Crystal & Space group & experiment & Method & Result \\
\hline
Rb3LiSe2 & Ibam & - & r2SCAN+rVV10 shifted to the HSE06 gap & refractive index at 589 nm (along a) 2.09; refractive index at 589 nm (along b) 2.02; refractive index at 589 nm (along c) 2.00 \\
BaHgSiS$_{4}$ & #40 & - & r2SCAN+rVV10 shifted to the HSE06 gap & refractive index at 589 nm (along a) 2.28; refractive index at 589 nm (along b) 2.36; refractive index at 589 nm (along c) 2.48 \\
C$_{12}$H$_{11}$Cl$_{2}$MnN$_{5}$O & #9 & - & r2SCAN+rVV10 shifted to the HSE06 gap & refractive index at 589 nm (along b) 1.63; refractive index at 589 nm (perpendicular to the ab plane) 1.88; refractive index at 589 nm (along a) 2.10 \\
K$_{3}$Co$_{2}$H$_{9}$ & #194 & - & r2SCAN shifted to the HSE06 gap & refractive index at 589 nm (across c) 1.67; refractive index at 589 nm (along c) 1.79 \\
MgSnO$_{3}$ & #161 & - & r2SCAN shifted to the HSE06 gap & refractive index at 589 nm (across c) 1.91; refractive index at 589 nm (along c) 1.89 \\
AuAsO$_{4}$ & #9 & - & r2SCAN+rVV10 shifted to the HSE06 gap & refractive index at 589 nm (along b) 1.86; refractive index at 589 nm (at 33° from c) 2.01; refractive index at 589 nm (at 15° from a) 2.36 \\
Zn(BF$_{4}$)$_{2}$ & #15 & - & r2SCAN+rVV10 shifted to the HSE06 gap & refractive index at 589 nm (perpendicular to the bc plane) 1.37; refractive index at 589 nm (along c) 1.39; refractive index at 589 nm (along b) 1.39 \\
K2TcI6 & P21/c & - & r2SCAN+rVV10 shifted to the HSE06 gap & refractive index at 589 nm (at 50° from c) 2.97; refractive index at 589 nm (along b) 3.08; refractive index at 589 nm (at 15° from a) 3.10 \\
C$_{6}$H$_{4}$CuN$_{6}$O$_{4}$ & #12 & - & r2SCAN+rVV10 shifted to the HSE06 gap & refractive index at 589 nm (at 24° from a) 1.67; refractive index at 589 nm (at 41° from c) 1.81; refractive index at 589 nm (along b) 1.92 \\
chinleite-(Nd) (NaNd(SO$_{4}$)$_{2}$·H$_{2}$O) & - & refractive index 1.578 (at 589 nm, middle principal value), refractive index 1.62 (at 589 nm, greatest principal value) & r2SCAN shifted to the HSE06 gap & refractive index at 589 nm (across c) 1.60; refractive index at 589 nm (along c) 1.64 \\
Rb$_{2}$CeScS$_{4}$ & #10 & - & r2SCAN+rVV10 shifted to the HSE06 gap & refractive index at 589 nm (perpendicular to the ab plane) 2.04; refractive index at 589 nm (along b) 2.18; refractive index at 589 nm (along a) 2.18 \\
GdTbCu2O4 & P-3m1 & - & r2SCAN shifted to the HSE06 gap & refractive index at 589 nm (across c) 2.22; refractive index at 589 nm (along c) 2.05 \\
K$_{2}$ZnSnSe$_{4}$ & #121 & - & r2SCAN+rVV10 shifted to the HSE06 gap & refractive index at 589 nm (across c) 2.44; refractive index at 589 nm (along c) 2.76 \\
RbSrBeCl$_{5}$ & #15 & - & r2SCAN+rVV10 shifted to the HSE06 gap & refractive index at 589 nm (nearly perpendicular to the bc plane) 1.61; refractive index at 589 nm (at 6° from c) 1.62; refractive index at 589 nm (along b) 1.63 \\
Rb$_{2}$LaScS$_{4}$ & #10 & - & r2SCAN+rVV10 shifted to the HSE06 gap & refractive index at 589 nm (perpendicular to the ab plane) 2.22; refractive index at 589 nm (along b) 2.37; refractive index at 589 nm (along a) 2.38 \\
K$_{2}$Mg(SO$_{4}$)$_{2}$·6H$_{2}$O & #14 & refractive index 1.4629 (picromerite, at 589 nm) & r2SCAN shifted to the HSE06 gap & refractive index at 589 nm (nearly perpendicular to the bc plane) 1.49; refractive index at 589 nm (along b) 1.49; refractive index at 589 nm (at 3° from c) 1.50 \\
Ba$_{3}$GeO$_{5}$ & #160 & Ba3GeO5 (tetragonal): refractive index 1.9 (at 589 nm, least principal value) & r2SCAN shifted to the HSE06 gap & refractive index at 589 nm (across c) 1.84; refractive index at 589 nm (along c) 1.83 \\
CaScGa & Pnma & - & r2SCAN shifted to the HSE06 gap & refractive index at 589 nm (along a) 2.72; refractive index at 589 nm (along b) 3.04; refractive index at 589 nm (along c) 2.79 \\
Li2AgBiF6 & R3 & - & r2SCAN shifted to the HSE06 gap + spin-orbit coupling & refractive index at 589 nm (across c) 1.74; refractive index at 589 nm (along c) 1.71 \\
C$_{20}$H$_{11}$Br$_{2}$NO$_{2}$ & #2 & - & r2SCAN+rVV10 shifted to the HSE06 gap & refractive index at 589 nm (at 31° from c) 1.65; refractive index at 589 nm (at 41° from a) 2.17; refractive index at 589 nm (nearly perpendicular to the ac plane) 2.37 \\
TlCdCl2F & P21/m & - & r2SCAN+rVV10 shifted to the HSE06 gap & refractive index at 589 nm (at 25° from a) 1.89; refractive index at 589 nm (at 43° from c) 1.93; refractive index at 589 nm (along b) 1.95 \\
Ba$_{2}$Cu$_{2}$S$_{3}$ & #12 & - & r2SCAN+rVV10 shifted to the HSE06 gap & refractive index at 589 nm (at 27° from c) 2.44; refractive index at 589 nm (at 17° from a) 2.83; refractive index at 589 nm (along b) 2.90 \\
LiCa2PuS4 & P2/m & - & r2SCAN shifted to the HSE06 gap & refractive index at 589 nm (at 44° from a) 2.37; refractive index at 589 nm (along b) 2.43; refractive index at 589 nm (at 25° from c) 2.52 \\
RbSrPO4 & Pnma & - & r2SCAN shifted to the HSE06 gap & refractive index at 589 nm (along a) 1.67; refractive index at 589 nm (along b) 1.66; refractive index at 589 nm (along c) 1.67 \\